Computed values

NpY$_2$Tl$_3$S$_6$ (C2/m) was studied in r2SCAN+rVV10, where its formation energy equals -1.65 eV per atom.

Within r²SCAN, Ta5Al3 (Cmmm) is found to have a formation energy of -0.24 eV per atom.